DFT results

MnPd2O6 (P-31m, no. 162), sheet, 2-layer-thick film by OFR2 → E_vac − E_CBM 6.26 eV
Mo2SSe2Te (Cm, no. 8), sheet, layer number N = 1 by HISS (remark: doubtful) → E_vac − E_CBM 3.94 eV
Ta2WMoO11 (R3m, no. 160), sheet, 2-layer-thick film by DFT (LDA) (remark: doubtful) → E_vac − E_CBM 6.52 eV
RhGaSe3, V_Se⁰ center (next to 1 Ga and 3 Rh) in a sheet, 20 atoms/cell by HISS (remark: doubtful) → E_vac − E_CBM 4.30 eV
Li2HCl (11-20) surface (R-3m, no. 166), 5.0 Å thick by DFT (LDA) → E_vac − E_CBM 2.09 eV
Ba2CdB2O6, (100) film, approximately 8 Å thick, with Ca on the outermost Ba sites by DFT-HSE06 → E_vac − E_CBM 2.28 eV
BaAgInP2 (C2/m), (110) surface, 8.1 Å film by DFT-HSE06 → E_vac − E_CBM 2.27 eV
Hg2SeTe (Pmn21), (100) surface, 9.0 Å film by mBEEF → E_vac − E_CBM 4.45 eV
WMoSe2Te2, sheet by DFT-PBEsol → E_vac − E_CBM 3.80 eV
Ga2Al3N5 (010) surface (C2/m, no. 12), 8.2 Å thick by r2SCAN+D3(BJ)-ATM → E_vac − E_CBM 2.27 eV
YBiO2I2, Br_I center (next to 1 Bi, 4 I, 4 O and 4 Y) in a sheet, 1 of 8 replaced by DFT-PBEsol (remark: doubtful) → E_vac − E_CBM 4.20 eV
Y3CuO6 (110) surface (P-1, no. 2), 11.5 Å thick by HISS → E_vac − E_CBM 4.28 eV
Cs4RhO4 (C2/m), (010) surface, 13.2 Å film by HISS → E_vac − E_CBM 2.21 eV
InGaP2 (R-3m), (11-20) surface, 9.9 Å film by r2SCAN+rVV10 → E_vac − E_CBM 4.15 eV
In5NP3As (Cm), (010) surface, 4.0 Å film by DFT-PBEsol → E_vac − E_CBM 3.76 eV
SnTe2 (0001) surface (P-3m1, no. 164), 5.7 Å thick by DFT-PBEsol → E_vac − E_CBM 5.33 eV